transition-state theory on r2SCAN+rVV10 run on amorphous SiO2 with a surface OH concentration of 4.1 × 10¹⁴ cm⁻², etch step (*O)2SiF2 + COF2(g) → (*O)SiF3 + *OCOF (COF2 breaking the Si-O back bond; once the site has reacted with 1 HF), at the Si that starts bonded to F at 1.57, F at 1.58, O at 1.59 and O at 1.61 Å, whose 1.61 Å bond breaks, 1.45 nm² cell (remark: this method missed its lab check on barriers; one patch of a glass that a learned potential made; one site of one small amorphous model; the surface is metastable, as it has a lower form) finished: base-10 logarithm of the reaction rate in s⁻¹ per unoccupied site, starting from the gaseous reactant at 1 Torr and 25 °C = -21.1, base-10 logarithm of the reaction rate in s⁻¹ per unoccupied site, starting from the gaseous reactant at 1 Torr and 250 °C = -11.9, base-10 logarithm of the reaction rate in s⁻¹ per unoccupied site, starting from the gaseous reactant at 1 Torr and 600 °C = -6.8, base-10 logarithm of the first-order rate constant in s⁻¹ for reaction of the adsorbed reactant at 25 °C = -18.9, base-10 logarithm of the first-order rate constant in s⁻¹ for reaction of the adsorbed reactant at 250 °C = -6.1, base-10 logarithm of the first-order rate constant in s⁻¹ for reaction of the adsorbed reactant at 600 °C = 0.7
transition-state theory on RPBE//r2SCAN+rVV10 run on Si(100)-(2×1) slab fully Br-capped at the dimers, one Br per dimer atom, etch step Br2(g) → Br (held as an anion, near the surface but with no covalent bond to it) + Br (on its neighbour Si and the site's own Si), with the surface's Si-Si (the named bond) parted (the first reaction of Br2 near the Si-Si back bond of (*Si)2SiBr2; once the site has reacted with 1 Br2), 1.18 nm² cell (remark: r2SCAN+rVV10 missed its lab check on barriers; another bond may react more easily; includes the strain of a crowded layer; one ligand starts as a bridge to another atom) finished: log10 of the rate per vacant site in s⁻¹ for barrier crossing from the gas phase, 1 Torr and 25 °C = -36.8, log10 of the rate per vacant site in s⁻¹ for barrier crossing from the gas phase, 1 Torr and 250 °C = -20.2, log10 of the rate per vacant site in s⁻¹ for barrier crossing from the gas phase, 1 Torr and 600 °C = -11.2